Computed values

We ran a dielectric-dependent hybrid+SOC on the PbHfO3/PbZr0.5Hf0.5O3 interface, strained to PbHfO3 (001) and found that its valence band offset of PbHfO3 with respect to PbZr0.5Hf0.5O3 is -0.00697 eV, its computed band gap E_g of PbHfO3 is 3.48 eV and its computed band gap E_g of PbZr0.5Hf0.5O3 is 3.57 eV.
When the GaAsSb (6.25% Sb)/Ge interface, strained to MgS0.9375Te0.0625 (110) is calculated with HSE06+SOC, the valence band offset of GaAs0.9375Sb0.0625 with respect to Ge is -0.500 eV, the computed band gap E_g of GaAs0.9375Sb0.0625 is 1.06 eV and the computed band gap E_g of Ge is 0.573 eV.
When β-Al1.25Ga0.75O3/β-Al0.5Ga1.5O3 on β-Al0.5Ga1.5O3(001) is calculated with a dielectric-dependent hybrid+SOC (remark: this method failed a lab check: barrier for holes), the valence band offset of β-Al1.25Ga0.75O3 with respect to β-Al0.5Ga1.5O3 is -0.185 eV.
When the Hg0.25Cd0.6875Mg0.0625Te/InAlSb (87.5% In) interface, strained to InSb (110) is calculated with HSE06+SOC, the valence band offset of Hg0.25Cd0.6875Mg0.0625Te with respect to In0.875Al0.125Sb is -0.531 eV, the computed band gap E_g of Hg0.25Cd0.6875Mg0.0625Te is 0.887 eV and the computed band gap E_g of In0.875Al0.125Sb is 0.216 eV.